r2SCAN+rVV10 gives the band of the antisymmetric Ru-C stretch of CH bonded to two C and Ru (4 modes per cell) at the reacting site after the step RuCp2 → C10H9Ru* + H* (RuCp2 dissociates at a C-H bond of a ring) on p(2×2)-O on Ir(111) at a quarter monolayer in fcc hollows (lateral cell size 1.0 nm²) (remark: the product may have lower forms) a mean length of the stretching bonds of 2.193 Å, a Cartesian force constant between the bond's two atoms (along the bond) of 5.8 eV/Å² and a share of the named motion in the band of 69 %. DFT (PBEsol) gives the band of the Si-N stretch of NH2 bonded to Si (the lower in wavenumber of 2 such; one mode per cell) at the reacting site after the step N-HfCl(NH2)2* + NH3 → N-Hf(NH2)3* + HCl (earlier: HfCl4 binds at N-H and loses Cl as HCl, then NH3 replaces the grafted group's Cl with NH2, releasing HCl (twice)) on β-Si3N4(0001) with 6.0 NH2 and 6.0 NH per nm² (1.5 nm² cell) (remark: the product may have lower forms) a mean length of the stretching bonds of 1.754 Å.